First-principles data

According to DFT (PBEsol), the (100) face of Ag3 Cu4 [I4/mmm] (7.1 Å slab) has a DOS near E<sub>F</sub> (about ±0.2 eV) of 0.326 states/eV per atom.